DFT results

compound  space group  case  theory  remark  configurational energy (R3 ordering taken as zero) [meV/atom]
TlInV2O6  R-3, #148  R-3-ordered, unlike-pair fraction 100%  PBE0  doubtful: it includes the strain energy of another functional's geometry  11.82
GaAl3O6  R32  -  WC  doubtful: it includes the strain energy of another functional's geometry  11.21
ordered Ga1.5Al0.5O3  R32, #155  R32-ordered, unlike-pair fraction 38%  GFN1-xTB (tight binding)  -  2.262
Ga3ScO6  R-3, #148  R-3-ordered, unlike-pair fraction 29%  r²SCAN+D3(BJ)  -  -1.886
ScIn3O6  R-3, #148  -  DFT-PBE  -  -6.273
ordered In0.5Ga1.5O3  R-3, #148  R-3-ordered, unlike-pair fraction 12%  GFN1-xTB (tight binding)  -  22.65
ordered K0.5Li0.5NbO3  R3m, #160  R3m-ordered, unlike-pair fraction 20%  SevenNet-l3i5 (machine-learned potential)  -  304.0